Crystal  Space group  Theory  Result
melilite-type Sm2Be2GeO7  -  r2SCAN meta-GGA  in-plane electron effective mass m*ab 0.49 m0; electron effective mass me* along the c direction 0.65 m0
CsYTe4  P4/nbm, tetragonal  r²SCAN+rVV10  in-plane electron effective mass m*ab 0.42 m0; electron effective mass me* along the c direction 4.6 m0
GdNpO4  P4/mmm, tetragonal  r2SCAN meta-GGA  in-plane electron effective mass m*ab 1.5 m0; electron effective mass me* along the c direction 22 m0
AgMoBrCl6  P1, triclinic  r²SCAN+rVV10  me* (18° from [001]) 1.2 m0; effective mass of electrons at an angle of 7° to the normal of the (100) plane 2.6 m0; electron effective mass at 23° from the normal to the ac plane 3.3 m0
TaNbRu2Sb2  Pm, monoclinic  r2SCAN meta-GGA  effective electron mass along c* 0.31 m0; electron mass parallel to the b-axis 0.36 m0; electron effective mass along a 0.37 m0
NaSc2PaO6  R3, rhombohedral  r2SCAN meta-GGA  in-plane electron effective mass m*ab 37 m0; electron effective mass me* along the c direction 30 m0
Be(IO3)2  C2/c  r²SCAN+rVV10  me* (3° from [001]) 0.79 m0; effective mass of electrons at an angle of 3° to the normal of the (100) plane 3.7 m0; electron mass parallel to the b-axis 8.2 m0
La2CuPtO6  C2/m, monoclinic  r2SCAN meta-GGA  me* (2° from [001]) 2.8 m0; electron mass parallel to the b-axis 2.9 m0
LiEuPSe4  Ama2, orthorhombic  r²SCAN+rVV10  electron effective mass along a 0.80 m0; electron mass parallel to the b-axis 0.89 m0; electron effective mass me* along the c direction 1.1 m0
Ac2ZnCrO6  P4/mmm, tetragonal  r²SCAN+U  in-plane electron effective mass m*ab 2.3 m0
CdGaAlTe4  I-4, tetragonal  r²SCAN+rVV10  in-plane electron effective mass m*ab 0.40 m0; electron effective mass me* along the c direction 0.26 m0
BiTeO4  Cc, monoclinic  r2SCAN meta-GGA  electron effective mass at 12° from the a axis 0.48 m0; electron effective mass at 12° from the normal to the ab plane 1.7 m0; electron mass parallel to the b-axis 2.0 m0
Ca3Si3O8(OH)2  P-1  r2SCAN meta-GGA  electron effective mass me* at 3° to [101] 0.48 m0; electron effective mass me* at 12° to [110] 0.49 m0; electron effective mass me* at 18° to [1−10] 0.51 m0
C10H10Cl4N4Zn  C2/c, monoclinic  r²SCAN+rVV10  electron mass parallel to the b-axis 1.0 m0; electron effective mass along a 1.9 m0
RbBaCrO4  Pnma, orthorhombic  r²SCAN+U  electron mass parallel to the b-axis 3.1 m0; electron effective mass along a 4.9 m0; electron effective mass me* along the c direction 13 m0
Li3NbO4  C2/m, monoclinic  r2SCAN meta-GGA  electron mass parallel to the b-axis 0.57 m0; electron effective mass at 5° from the a axis 2.1 m0; electron effective mass at 5° from the normal to the ab plane 25 m0
RbCuVCl6  C2, monoclinic  r²SCAN+U+rVV10  electron effective mass along [101] 7.6 m0; electron mass parallel to the b-axis 10 m0; electron effective mass me* at 5° to [10−1] 26 m0
Cr(NH3)F3  Aem2, orthorhombic  r²SCAN+U+rVV10  electron effective mass along a 0.85 m0; electron mass parallel to the b-axis 0.87 m0
C6H12Cl4Hg2N4  Fddd, orthorhombic  r²SCAN+rVV10  electron effective mass along a 0.60 m0; electron mass parallel to the b-axis 0.87 m0; electron effective mass me* along the c direction 1.0 m0
Ba2Bi2O2S3  C2/m, monoclinic  r²SCAN+rVV10  electron mass parallel to the b-axis 0.17 m0; electron effective mass me* at 11° to [101] 2.2 m0; electron effective mass me* at 12° to [10−1] 5.6 m0
SeF  P1  r²SCAN+rVV10  electron effective mass at 23° from the a axis 0.76 m0; electron effective mass me* at 25° to [111] 1.8 m0; electron effective mass me* at 6° to [1−11] 3.6 m0
Pa2IBr8  C2/m, monoclinic  r²SCAN+rVV10  electron effective mass me* along the c direction 1.3 m0
Cs2CePu2Se6  C2/m, monoclinic  r²SCAN+rVV10  electron mass parallel to the b-axis 4.5 m0; electron effective mass along a 12 m0
SrPH  P2_1/m, monoclinic  r2SCAN meta-GGA  electron effective mass at 6° from the normal to the ab plane 0.28 m0; electron mass parallel to the b-axis 0.52 m0; electron effective mass at 6° from the a axis 0.71 m0